Relaxed structures from a DFT study of Al on Ga's site near the interface of amorphous Al2O3 on amorphous InGaZnO4

They can include metastable forms and reference structures, such as a clean host or a free molecule. Learned potentials proposed many of the starting structures, and made any amorphous part.

A periodic cell (Al105Ga39In40O316Zn40), relaxed in HSE06:
540
Lattice="11 11 0 -11 11 0 0 0 25.6374" pbc="T T T"
O -3.422 9.465 0.217
O 7.577 9.46 0.212
O 0.269 9.902 0.237
O 0.262 20.901 0.225
Ga -2.7 3.75 0.303
Al -2.695 14.741 0.257
In 2.59 3.949 0.488
In 2.575 14.937 0.486
O -5.307 7.191 0.636
O 5.71 7.186 0.643
Zn 6.908 11.221 0.648
Zn -4.084 11.229 0.657
Zn -7.452 11.539 0.667
Zn 3.545 11.535 0.666
In -1.593 9.07 1.046
O -2.025 16.268 1
In -1.596 20.065 1.044
O -2.019 5.323 1.077
In -0.046 6.126 1.145
In -7.43 7.507 1.059
In 3.585 7.509 1.062
O 1.393 7.698 1.111
Ga -5.301 16.3 1.066
Ga 5.682 16.305 1.063
In -0.065 17.117 1.12
O 1.381 18.696 1.104
O -5.163 14.227 1.171
O 5.841 14.216 1.167
O 3.845 5.392 1.282
O 3.83 16.388 1.277
O -1.919 2.68 1.61
Zn -0.009 2.878 1.615
O -7.665 9.802 1.577
O 3.341 9.796 1.577
O -7.942 13.205 1.633
O 3.061 13.199 1.631
O -1.971 13.733 1.559
Zn -0.06 13.892 1.596
O 0.385 0.948 1.723
O 0.36 11.968 1.718
Zn -9.542 9.625 1.818
Zn 1.465 9.618 1.825
O 0.92 4.467 2.181
O 0.901 15.462 2.171
O -5.199 11.284 2.314
O 5.806 11.279 2.313
O -1.34 7.528 2.515
O 8.806 10.546 2.483
O -2.198 10.56 2.478
O -1.355 18.499 2.499
Ga -5.192 13.103 2.562
Ga 5.813 13.098 2.562
O -4.624 5.562 2.851
Zn -2.561 5.792 2.931
O -4.611 16.562 2.853
Zn -2.559 16.742 2.853
O -6.712 7.694 3.066
O 4.301 7.693 3.071
Ga -0.63 11.28 3.085
Ga 10.37 11.276 3.083
Ga -8.156 13.011 3.432
Ga 2.848 13.012 3.428
Zn -2.145 2.848 3.519
O 0.411 9.716 3.486
In -6.736 9.87 3.459
In 4.274 9.87 3.459
Zn -2.155 13.848 3.478
O 0.4 20.699 3.478
O 1.075 6.71 3.705
O 1.068 17.704 3.697
O -3.836 13.04 3.807
O 7.167 13.037 3.81
Ga -0.249 7.963 3.946
O -6.4 13.656 3.878
O 4.605 13.655 3.876
Ga -0.267 18.946 3.936
Ga 1.356 4.866 3.963
Zn -5.998 15.668 3.975
Zn 4.998 15.665 3.975
Ga 1.349 15.861 3.951
In -3.622 10.902 4.128
In 7.386 10.9 4.136
O -8.107 11.335 4.12
O 2.904 11.337 4.116
O -1.718 15.546 4.23
O -1.703 4.543 4.262
Zn 2.895 7.105 4.271
In -4.991 7.323 4.28
In 6.024 7.326 4.287
Zn 2.881 18.105 4.264
O 1.641 2.998 4.362
O -4.976 9.381 4.396
O 6.029 9.384 4.403
O 1.645 13.997 4.358
O -0.884 1.443 4.481
O -0.892 12.454 4.474
O 3.216 5.168 4.559
O 3.211 16.169 4.554
O -3.113 6.899 5.002
Zn -9.402 10.156 5.026
Zn 1.613 10.172 5.032
O -3.116 17.915 5.041
O -8.03 8.819 5.124
O 2.973 8.823 5.125
O -2.255 10.069 5.5
O 8.747 10.071 5.514
Ga -5.301 13.399 5.504
Ga 5.699 13.396 5.504
O -4.83 15.199 5.521
O 6.17 15.198 5.523
Zn 0.129 2.955 5.673
O -0.379 8.108 5.737
Zn 0.129 13.949 5.667
O -0.377 19.104 5.728
O 0.86 4.909 5.883
O -4.433 11.87 5.935
O 6.57 11.871 5.941
O 0.851 15.904 5.871
In -2.755 16.012 5.937
In -2.763 5.005 5.952
O -5.948 6.835 6.118
O 5.044 6.834 6.116
In 2.789 4.032 6.371
In 2.785 15.031 6.363
In -1.234 11.538 6.484
In 9.772 11.538 6.493
In -2.352 8.227 6.564
O -6.865 13.318 6.583
O 4.134 13.319 6.582
In -2.342 19.23 6.583
Zn 0.277 6.541 6.717
O -10.177 10.732 6.722
O 0.818 10.735 6.721
Zn 0.282 17.539 6.71
In -7.133 8.295 6.931
In 3.869 8.297 6.933
O -1.268 2.599 7.035
O -1.267 13.596 7.032
Zn -8.262 11.936 7.11
Zn 2.74 11.939 7.116
O 1.492 2.535 7.188
O 1.491 13.534 7.184
O -6.848 10.391 7.293
O 4.151 10.393 7.297
Zn -5.373 5.396 7.384
O -1.613 6.308 7.363
Zn -5.366 16.396 7.379
O -1.598 17.303 7.367
O 1.727 7.699 7.613
O 1.73 18.696 7.611
In -4.629 10.819 7.669
In 6.372 10.821 7.675
O -3.571 4.435 7.784
O -3.943 8.814 7.804
O 7.059 8.819 7.816
O -3.563 15.437 7.772
Ga 0.818 9.313 7.923
Ga 0.821 20.31 7.924
O 3.989 4.493 7.999
O 3.982 15.494 7.993
O -2.562 11.423 8.148
O 8.44 11.425 8.157
In -2.912 13.561 8.504
In 8.088 13.56 8.511
Ga -6.587 13.718 8.557
Ga 4.411 13.722 8.555
O -0.866 9.064 8.657
O -4.916 12.893 8.654
O 6.082 12.895 8.654
O -0.866 20.059 8.651
In 0.245 3.02 8.814
In 0.245 14.02 8.811
Zn -2.442 5.514 9.01
O -6.802 8.327 9.024
O 4.198 8.328 9.027
Zn -2.437 16.512 9.004
O -7.663 12.167 9.112
O 3.335 12.172 9.114
Ga -7.112 10.222 9.186
Ga 3.886 10.223 9.19
O -5.087 6.112 9.277
O 5.914 6.111 9.273
O -9.022 9.77 9.351
O 1.976 9.773 9.351
O -0.03 1.094 9.552
O -1.56 3.794 9.634
Zn 2.252 7.596 9.579
In -4.705 8.139 9.64
In 6.294 8.137 9.645
O -0.031 12.097 9.554
O -1.56 14.791 9.632
Zn 2.254 18.593 9.578
O -5.298 10.382 9.781
O 5.698 10.387 9.788
O 1.661 3.902 10.02
In -1.63 10.926 9.984
In 9.368 10.929 9.993
O 1.66 14.903 10.019
Zn -9.327 11.514 10.145
Zn 1.671 11.516 10.147
O -2.674 7.059 10.225
Ga -1.015 7.91 10.154
O -2.672 18.055 10.224
Ga -1.015 18.907 10.152
Ga 4.698 5.297 10.367
O 0.483 6.928 10.401
O -6.49 14.439 10.371
O 4.511 14.442 10.369
Ga 4.7 16.298 10.377
O 0.486 17.929 10.403
Zn -4.857 12.237 10.554
Zn 6.137 12.243 10.555
O -2.907 12.5 10.589
O 8.09 12.505 10.593
O 3.218 6.432 10.767
O 3.22 17.434 10.77
Ga 2.863 3.03 11.191
Ga 2.863 14.03 11.189
O -1.258 9.376 11.315
O -1.256 20.374 11.314
In 1.187 5.329 11.611
In 1.189 16.33 11.612
In -1.808 2.847 11.741
O -8.82 12.423 11.72
O 2.179 12.424 11.722
In -1.806 13.844 11.736
O -7.618 9.364 11.865
O 3.382 9.365 11.862
O -5.557 5.936 12.034
O 5.442 5.935 12.028
Zn -3.457 6.274 11.975
Ga -6.777 7.523 11.99
Ga 4.223 7.521 11.987
O -5.108 8.488 11.958
O 5.893 8.487 11.955
Zn -3.456 17.269 11.971
O -5.739 12.216 12.24
O 5.258 12.218 12.242
O -0.059 3.698 12.267
O -0.06 14.701 12.264
O -2.887 4.519 12.403
Zn -6.008 10.332 12.421
Zn 4.994 10.333 12.416
O -2.886 15.515 12.401
O 2.84 4.268 12.517
O 2.842 15.269 12.515
O -0.867 1.092 12.799
O -0.866 12.095 12.802
Ga 0.955 1.272 13.073
Ga -1.208 8.938 13.114
Ga 0.955 12.274 13.076
Ga -1.207 19.937 13.114
O -2.704 7.756 13.217
O -2.703 18.755 13.214
Ga 2.288 9.115 13.348
Zn 4.354 4.903 13.44
O 0.544 8.281 13.436
Ga -8.713 9.113 13.35
Zn 4.352 15.903 13.446
O 0.544 19.279 13.44
O 3.27 7.357 13.524
O 3.271 18.356 13.528
O 0.598 5.615 13.655
Ga -5.062 13.038 13.699
Ga 5.939 13.039 13.698
O 0.599 16.614 13.658
Ga -4.315 8.435 13.769
Ga 6.686 8.435 13.766
O -3.212 13.184 13.788
O 7.789 13.185 13.786
O -9.457 10.754 13.931
O 1.542 10.755 13.933
O -5.125 14.84 14.026
O 5.874 14.84 14.029
Al 0.058 14.999 14.049
Al 0.061 3.999 14.054
Al -3.243 4.058 14.067
O -4.757 10.183 14.082
O 6.246 10.184 14.079
Al -3.243 15.056 14.065
O 1.021 2.545 14.345
O 1.022 13.549 14.346
O -1.513 9.936 14.604
O 9.489 9.936 14.605
Al 0.653 6.983 14.663
Al 0.652 17.982 14.667
O -1.552 3.819 14.849
In -1.694 12.067 14.796
In 9.308 12.067 14.795
O -1.551 14.818 14.849
O -3.524 5.577 15.049
O -3.524 16.577 15.045
O -7.887 9.23 15.125
O 3.113 9.23 15.122
O -5.25 7.605 15.23
O 5.749 7.605 15.225
Al -7.35 7.506 15.341
Al 3.651 7.506 15.336
O 4.135 5.699 15.357
O -5.681 12.45 15.382
O 5.321 12.45 15.381
O 4.135 16.699 15.362
O -0.795 7.236 15.615
O -0.795 18.236 15.62
Al -9.046 10.441 15.672
Al 1.954 10.439 15.674
Al -4.814 10.93 15.68
Al 6.188 10.931 15.677
Al -5.163 5.686 15.833
O 1.982 6.775 15.756
Al -5.162 16.684 15.828
O 1.981 17.774 15.761
O 3.083 3.408 15.855
O 3.082 14.409 15.856
Al 1.414 2.531 16.096
O 0.676 4.271 16.124
Al 2.459 5.052 16.102
Al -2.357 6.491 16.066
Al -1.165 8.972 16.061
Al 1.413 13.532 16.097
O 0.676 15.271 16.135
Al 2.459 16.052 16.108
Al -2.36 17.492 16.067
Al -1.164 19.973 16.064
O -3.175 11.316 16.226
O 7.826 11.319 16.224
O -8.75 12.005 16.325
O 2.246 12.005 16.323
O -2.804 8.246 16.376
O 8.194 8.248 16.373
O 0.468 9.664 16.385
Al -6.396 13.761 16.425
Al 4.605 13.762 16.423
O 0.47 20.666 16.385
O -0.464 1.877 16.458
O -0.465 12.876 16.46
Al -1.164 3.579 16.668
Al -1.163 14.579 16.668
O -5.463 9.75 16.805
O 5.536 9.751 16.8
O -5.243 15.099 16.782
O 5.757 15.099 16.785
Al -4.483 8.216 16.938
Al 6.513 8.216 16.932
O -2.063 5.144 17.206
O -2.915 13.807 17.248
O 8.086 13.81 17.247
O -2.066 16.142 17.203
O -7.034 7.666 17.305
O 3.967 7.666 17.299
O -4.337 6.389 17.368
O -4.337 17.389 17.362
Al -3.707 4.322 17.626
Al -3.709 15.319 17.624
O -8.268 10.166 17.704
O 2.729 10.164 17.699
Al 4.193 9.313 17.848
Al -3.096 12.152 17.779
Al 7.905 12.155 17.778
O 2.528 5.218 17.871
Al -6.806 9.312 17.853
O -6.696 12.935 17.94
O 4.301 12.932 17.935
O 2.53 16.216 17.878
O 1.542 2.581 18.074
Al 0.985 9.582 18.095
O 1.54 13.579 18.076
Al 0.987 20.586 18.095
Al -8.359 12.059 18.155
Al 2.636 12.058 18.153
Al 2.738 6.882 18.339
Al 2.736 17.882 18.344
O -0.675 3.515 18.504
O -0.678 14.514 18.505
Al 1.151 4.311 18.633
O 1.379 7.95 18.577
O -0.805 9.093 18.576
Al 1.144 15.311 18.63
O 1.378 18.952 18.575
O -0.806 20.098 18.57
Al -0.106 1.795 18.652
O -4.266 8.492 18.721
O 6.727 8.491 18.716
O -4.508 11.536 18.655
O 6.492 11.538 18.65
Al -0.109 12.792 18.651
O -10.127 11.209 18.841
O 0.872 11.205 18.841
O -1.67 11.811 18.756
O 9.331 11.816 18.755
O 0.119 5.751 18.901
O 0.115 16.755 18.889
Al -3.796 17.782 19.146
Al -1.539 5.051 19.215
Al -3.794 6.781 19.151
Al -1.543 16.055 19.205
O -3.535 4.745 19.336
O -2.057 6.833 19.336
Al -0.304 7.439 19.286
O -3.536 15.747 19.332
O -2.059 17.84 19.323
Al -0.306 18.443 19.276
Al -5.873 12.511 19.48
Al 5.123 12.512 19.473
O -6.448 9.351 19.638
O 4.548 9.353 19.633
Al -1.515 10.304 19.66
Al 9.485 10.308 19.656
Al -4.618 9.968 19.796
Al 6.38 9.968 19.79
O 3.472 6.742 19.946
O -7.653 11.889 19.893
O 3.34 11.891 19.89
O 3.463 17.743 19.955
O 1.879 4.249 20.344
O -5.047 6.39 20.357
O 5.959 6.391 20.36
O 1.856 15.252 20.353
O 0.454 1.919 20.455
O -3.004 10.172 20.508
O 7.994 10.171 20.5
O 0.445 12.912 20.453
O -5.001 13.806 20.462
O 5.986 13.806 20.457
Al -6.151 7.767 20.744
Al 4.85 7.768 20.736
Al -10.029 11.203 20.726
Al 0.971 11.199 20.725
Al -4.836 15.628 20.796
Al 6.153 15.626 20.791
O -1.23 4.707 20.945
O -8.936 9.763 20.856
O 2.068 9.76 20.861
Al -7.245 10.472 20.947
Al 3.755 10.477 20.942
O -5.422 11.358 20.888
O 5.57 11.357 20.879
O -1.237 15.722 20.934
O 0.107 7.477 21.012
O 0.105 18.48 21.003
Al 2.955 5.478 21.054
O -0.558 10.373 21.092
Al 2.944 16.474 21.056
O -0.56 21.38 21.09
Al 1.306 3.007 21.474
O -4.799 8.79 21.459
O 6.199 8.791 21.451
Al 1.283 14.004 21.479
O 4.38 4.574 21.639
O 4.37 15.571 21.637
Al 0.06 5.779 21.808
Al 1.665 8.171 21.775
Al -4.389 12.671 21.82
Al 6.596 12.665 21.816
Al 0.052 16.785 21.795
Al 1.662 19.172 21.771
O -7.388 8.246 22.005
O 3.62 8.233 22.007
O 1.829 6.281 22.15
Al -3.406 9.622 22.135
Al 7.591 9.621 22.127
O 8.259 13.346 22.249
O 1.817 17.276 22.153
O -3.814 4.855 22.306
O -2.723 13.357 22.266
O -3.804 15.852 22.312
Al -2.129 4.2 22.391
Al -2.109 15.208 22.398
O -10.003 11.469 22.538
O 0.993 11.47 22.538
O -8.307 13.459 22.506
O 2.675 13.466 22.508
O 0.443 3.981 22.634
O 0.385 14.955 22.634
O -7.134 10.938 22.754
O 3.86 10.94 22.75
Al -0.393 10.241 22.875
Al -6.85 14.366 22.913
Al 4.139 14.365 22.913
Al -0.395 21.241 22.872
O -1.942 9.077 22.99
O 9.055 9.075 22.981
O -3.997 11.114 23.008
O 6.988 11.104 22.999
O -1.212 5.938 23.085
O -5.386 13.393 23.127
O 5.604 13.394 23.123
O -1.214 16.936 23.081
O 0.766 8.857 23.276
Al -8.534 11.854 23.305
Al 2.461 11.856 23.306
O 0.761 19.854 23.27
O 5.046 6.437 23.626
O -5.961 6.459 23.598
Al -6.849 7.922 23.63
Al 4.154 7.899 23.631
Al -4.419 5.761 23.711
Al -5.645 10.845 23.72
Al 5.347 10.83 23.718
Al -4.406 16.744 23.727
Al -1.719 18.461 23.748
Al -1.716 7.461 23.756
Al -2.302 12.728 23.88
Al 8.699 12.725 23.864
O -1.687 3.541 24.197
O -3.414 7.164 24.188
O -5.631 9.138 24.237
O 5.364 9.125 24.235
O -1.012 11.531 24.188
O 9.987 11.527 24.176
O -3.413 18.161 24.183
Al 0.101 3.919 24.323
O -1.706 14.557 24.259
Al 0.089 14.923 24.333
O -6.927 14.482 24.679
O 4.06 14.471 24.678
O 2.836 8.041 24.76
O 2.832 19.054 24.758
Al 1.047 8.389 25.007
O -8.858 11.527 24.962
O 2.138 11.523 24.962
Al -5.279 13.647 25.021
Al 5.711 13.639 25.016
Al 1.042 19.389 25.002
O -4.307 4.615 25.103
O -4.25 15.599 25.119
O 1.003 5.115 25.219
O -0.73 7.658 25.221
Al -4.444 8.218 25.184
Al 6.558 8.212 25.179
O -5.797 11.814 25.215
O 5.192 11.804 25.209
O -3.49 12.997 25.189
O 7.5 12.956 25.171
O 1.007 16.122 25.204
O -0.735 18.658 25.214
O 0.568 2.556 25.328
O 0.581 13.562 25.327
Al 0.432 0.732 25.491
Al 0.433 11.736 25.497
